First-principles data

Calculations on ordered Mg$_{0.5}$Zn$_{0.5}$S$_{0.5}$Se$_{0.5}$ (Pm, No. 6) with GW (G0W0 from r2SCAN) yield a calculated band gap of 3.6 eV. As measured, SrSnO3 (Pnma) has a band gap of 4.16 eV. Calculations on SrSnO$_{3}$ (Imma, No. 74) with LMBJ yield a calculated band gap of 3.6 eV.